DFT results

Task: estimate the rev-vdW-DF2 result for an ordered monolayer of the sulfonic acid C6H6O3S (R-SO3H → RSO3* + ½ H2, R = phenyl) on unmodified copper (111) (packing density 3.64 molecules/nm², 1 per supercell) (remark: not checked against measurements).
Answer: reaction energy per molecule (from the uncoated surface and the gas, negative if favourable) -1.12 eV, reaction energy per area (from the uncoated surface and the gas, negative if favourable) -4.1 eV/nm² and work function of the uncoated surface 5.07 eV